DFT results

compound	case	theory	remark	harmonic wavenumber [cm-1]	harmonic wavenumber with D in place of H [cm-1]
(101) surface of α-cristobalite SiO2 with 4.9 Q³ silanols/nm²	band of the Si-O stretch of O bonded to Ge and Si (mixed with the Ge-O stretch of O bonded to Ge and Si; one mode per cell) at the reacting site after the step Ge-O-H* + Hf(NMe2)4 → Ge-O-Hf(NMe2)3* + HNMe2 (earlier: GeCl4 binds at O-H and loses Cl as HCl, then H2O replaces the grafted group's Cl with OH, releasing HCl (three times)), slab model with a cell area of 1.6 nm²	r²SCAN+rVV10	such values missed their lab check in r2SCAN+rVV10; the product may have lower forms	1087	1093